First-principles data

Q: What does DFT (r2SCAN) give for cubic ThV2Al20 (Fd-3m)?
A: The bulk modulus is 103 GPa.

Q: What does r2SCAN+U+rVV10 give for monoclinic Fe(NH3)2C2O4 (C2/c)?
A: The mean Bader charge (Fe) is 1.49 e, the mean Bader charge (C) is 1.73 e, the mean Bader charge (O) is -1.27 e, the mean Bader charge (N) is -1.22 e and the mean Bader charge (H) is 0.43 e.